When the (001) surface of SrCoGe2O6 [C2/c] (10.5 Å film) is calculated with DFT-PBEsol, the surface energy γ is 0.88 J/m².

When the neutral point defect V_In (site 3 of 4) in ordered InP0.875As0.125 [Pmmm] (relative to the pure elements, supercell of 32 atoms) is calculated with DFT-PBEsol (remark: doubtful), the formation energy is 2.13 eV.

We ran DFT-HSE06 on Rh substituting for Ge in chalcopyrite ZnGeP2 [I-42d] (1 in 10) and found that its theoretical maximum gap around the Fermi energy is 0.603 eV, its theoretical energy gap between occupied and unoccupied states is 0.190 eV, its total spin magnetic moment of the cell is 1 Bohr magnetons and its largest atomic spin magnetic moment is 0.367 Bohr magnetons. Experiment gives undoped ZnGeP2 (chalcopyrite, I-42d) a band gap of 2.2 eV (298 K).

When La8Ge5Te [I-4] is calculated with optPBE-vdW, the density of states within about 0.4 eV of the Fermi energy is 0.758 states/eV per atom.

When the (010) surface of VPd6Cu5 [Cmmm] (5.8 Å film) is calculated with DFT-HSE06, the theoretical bandgap energy is 0.00 eV.

We ran HSE06+D3(BJ) on PdZrWSe6 [Cm] and found that its theoretical bandgap energy is 0.00 eV.

We ran DFT-PBEsol on the LaPdIn2(001) surface [Cmcm] (7.5-Å-thick slab) and found that its surface energy γ is 1.19 J/m².

We ran DFT-HSE06 on the point defect Eu_La in T′-lanthanum copper oxide [I4/mmm] (1/10 substitution) and found that its density of states within about 0.4 eV of the Fermi energy is 0.000 states/eV per atom, its total spin magnetic moment of the cell is 3 Bohr magnetons and its largest atomic spin magnetic moment is 5.969 Bohr magnetons.

We ran DFT-PBEsol on Rh2Co3Ru [P-1] and found that its density of states within about 0.4 eV of the Fermi energy is 1.345 states/eV per atom, its near-EF spin polarization is -15.83 %, its Hill-averaged shear modulus GH is 141.5 GPa, its modulus of elasticity (Hill average) is 359.3 GPa, its largest atomic spin magnetic moment is 1.573 Bohr magnetons and its νH is 0.269.

We ran DFT-PBEsol on the point defect Br_S (site 1 of 3) in HfSnS3Se [Imm2] (1/12 substitution) and found that its substitution energy E_sub is -0.78 eV.

We ran SCAN+rVV10 on the CaPtGe(100) surface [Imm2] (4.3-Å-thick slab) and found that its density of states within about 0.2 eV of the Fermi energy is 0.333 states/eV per atom.

When the (001) surface of Sr2CrN3 [P-1] (18.1 Å film) is calculated with DFT-r2SCAN, the EA is 2.22 eV.

When a (11-20) slab of strontium fluorotitanate (SrTiF6) [R-3m] (10.7-Å-thick slab) is calculated with DFT-HSE06, the average nearest-neighbor distance is 1.952 Å, the slab thickness between the outermost nuclei is 9.878 Å and the shortest nearest-neighbor distance is 1.829 Å.

We ran DFT-r2SCAN on Cd substituting for In (next to 4 In and 2 Se) in In2Se [C2/m] (1 in 16) (remark: doubtful: it includes the strain energy of another functional's geometry) and found that its substitution energy E_sub is -0.13 eV.

When Mg4Ni2PdCu [C2/m] is calculated with DFT-r2SCAN, the unit-cell parameter a is 7.548 Å, the unit cell dimension b is 4.351 Å, the lattice constant c is 7.557 Å, the mass density is 5.463 g/cc, the average nearest-neighbor distance is 2.656 Å and the mean interatomic distance between palladium and its 8 nearest neighbouring atoms is 2.672 Å.

We ran DFT-PBEsol on Cl substituting for B (site 2 of 3) in YB4 [P4/mbm] (1 in 32) and found that its substitution energy E_sub is 5.14 eV.

We ran DFT-r2SCAN on a two-dimensional structure of AgBrCl [Cm] (1L) (remark: doubtful: it includes the strain energy of another functional's geometry) and found that its E_form is -0.44 eV per atom.

We ran DFT-PBEsol on the MgPb4Se5(100) surface [C2/m] (12.2-Å-thick slab) and found that its surface energy γ is 0.44 J/m².

We ran DFT-r2SCAN on a two-dimensional structure of MnSnSe4 [C2/m] (1L) (remark: doubtful) and found that its vacuum work function is 5.88 eV.

When the (110) surface of Zr3ZnN [Cmcm] (12.7 Å film) is calculated with HSEsol, the vacuum work function is 3.25 eV.

When ordered In0.5Al0.5Se [I4/mcm] is calculated with TM, the density of states within about 0.4 eV of the Fermi energy is 0.118 states/eV per atom.

When the point defect Sn_Ga (site 1 of 8) in Ga8TeSe4S3 [P3m1] (1/24 substitution) is calculated with TM (remark: doubtful), the total spin magnetic moment of the cell is 0.250 Bohr magnetons and the largest atomic spin magnetic moment is 0.057 Bohr magnetons.

When a two-dimensional structure of Ta2MoS5Se is calculated with r²SCAN-L (remark: doubtful), the vacuum work function is 5.85 eV.

We ran DFT-r2SCAN on the L-Mg2NF(001) surface (5.0-Å-thick slab) and found that its optical absorption of the free-standing film at λ = 589 nm is 0.267 % and its optical absorption of the free-standing film at λ = 193 nm is 6.680 %.